{"compound": "Al(CH3)3 adsorbed on Mo(110) precovered with 10.7 F per nm²", "system": "1.12 nm² cell", "method": "rev-vdW-DF2", "remark": "the layer rearranges into a higher form than its reference, and a lower one may exist; the layer has a lower arrangement that the search missed", "d_min(Al–Mo), adsorbate Al to surface Mo [Å]": 2.74, "d_min(C–Mo), adsorbate C to surface Mo [Å]": 2.43, "d_max(Al-C) within the adsorbate [Å]": 2.12}